DFT results

| compound | symmetry | system | method | remark | result |
|---|---|---|---|---|---|
| Po | Pm-3m | (110) surface, 11.7 Å film | HSE06 | doubtful | electronic density of states near the Fermi level (within about 0.2 eV) 0.457 states/eV per atom |
| La2NiAu2 | #12 | (010) facet, film thickness 4.0 Å | PBEsol | - | electronic density of states near the Fermi level (within about 0.2 eV) 0.747 states/eV per atom |
| CaV2Ga4 | #139 | (101) facet, film thickness 4.0 Å | HSE06 | - | electronic density of states near the Fermi level (within about 0.2 eV) 0.619 states/eV per atom |
| TaCo2B4 | #71 | - | r2SCAN | - | electronic density of states near the Fermi level (within about 0.2 eV) 0.259 states/eV per atom |
| Pt5PdGe2Si | Amm2 | (010) surface, 22.8 Å film | HSE12s | - | electronic density of states near the Fermi level (within about 0.2 eV) 0.180 states/eV per atom |
| CoNiZn2 | #225 | - | r2SCAN | - | electronic density of states near the Fermi level (within about 0.2 eV) 0.518 states/eV per atom; average electron speed at the Fermi level 3.815 10⁵ m/s |
| PtPdCu2 | #225 | (110) facet, film thickness 6.3 Å | HISS+SOC | doubtful | electronic density of states near the Fermi level (within about 0.2 eV) 0.447 states/eV per atom |
| hexagonal C40 TiSi2 | - | (0001) facet, film thickness 10.9 Å | HSE06 | - | electronic density of states near the Fermi level (within about 0.2 eV) 0.296 states/eV per atom |
| PdNiSn2 | #164 | (10-10) facet, film thickness 10.4 Å | PBEsol | doubtful | electronic density of states near the Fermi level (within about 0.2 eV) 0.501 states/eV per atom |
| CeAl2Ge2 | P-3m1 | - | HSEsol | - | electronic density of states near the Fermi level (within about 0.2 eV) 0.687 states/eV per atom; spin polarization around the Fermi energy 66.38 %; maximum atom-resolved spin moment 1.017 μ_B |
| Y2Rh2Zn | Immm | (010) surface, 11.6 Å film | r2SCAN+D3(BJ) | - | electronic density of states near the Fermi level (within about 0.2 eV) 0.516 states/eV per atom |
| Pd13Sn2 | #2 | (001) facet, film thickness 15.4 Å | PBEsol | - | electronic density of states near the Fermi level (within about 0.2 eV) 1.089 states/eV per atom |